{"compound": "V4W5", "space_group": "I4/mmm, No. 139", "system": "neutral vanadium antisite on the W site (14-fold site), 27-atom host supercell, W-rich regime", "method": "r2SCAN+SOC", "formation energy [eV]": 0.31}
{"compound": "TiCu3", "space_group": "P6_3/mmc, No. 194", "method": "r²SCAN", "volume [Å³/atom]": 12.8}
{"compound": "Cd2Hg2ZnS5", "space_group": "I-4m2, No. 119", "method": "r²SCAN", "formation energy [eV/atom]": -0.61}
{"compound": "La4Au2Ag3", "space_group": "P-3m1, No. 164", "system": "(11-20)-oriented surface, 10.2 Å thick film", "method": "MS-PBEl", "density of states within about 0.2 eV of the Fermi level [states/eV per atom]": 0.940}
{"compound": "SrPo", "space_group": "Fm-3m", "system": "Se substituting for Po, 1 in 16", "method": "r²SCAN", "lattice constant a [Å]": 6.823, "mean distance from the doped site to its 6 nearest neighbours [Å]": 3.280, "change in volume per atom [%]": -1.497}
{"compound": "BaSr2GaO4F", "space_group": "I4/mcm, No. 140", "system": "P substituting for O (P_O), 1 of 16 replaced", "method": "HSE06", "lattice constant a [Å]": 7.036, "lattice constant c [Å]": 11.55, "mean distance from the doped site to its nearest neighbour [Å]": 2.236, "change in volume per atom [%]": 4.763}
{"compound": "CsPSSe2", "space_group": "Immm, No. 71", "system": "(110)-oriented surface, 17.0 Å thick film", "method": "LDA", "remark": "doubtful: it includes the strain energy of another functional's geometry", "surface energy [J/m2]": 0.12}
{"compound": "Cu3Ge", "space_group": "Pm-3m, No. 221", "system": "(311)-oriented surface, 5.5 Å thick film", "method": "PET-MAD-S 1.6 (machine-learned potential)", "surface energy [J/m2]": 1.31}
{"compound": "Mg4Cu2Zn", "space_group": "R-3m, No. 166", "system": "(0001)-oriented surface, 14.1 Å thick film", "method": "PBEsol", "work function [eV]": 3.38}
{"compound": "Ni5Ga4Al", "space_group": "P4/mmm, No. 123", "system": "(110)-oriented surface, 6.1 Å thick film", "method": "PBEsol", "work function [eV]": 4.81}
{"compound": "Sr2V2O7", "space_group": "C2/m", "system": "(110) surface, 5.9 Å film", "method": "HSE06", "mean distance to the nearest neighbour [Å]": 1.814, "distance between the film's outermost nuclei [Å]": 4.449, "shortest distance between two atoms [Å]": 1.659}
{"compound": "Mg2Cd3Se2Te3", "space_group": "Imm2, No. 44", "method": "PBEsol", "transverse speed of sound in a polycrystal [km/s]": 1.655, "elastic Debye temperature [K]": 176.2}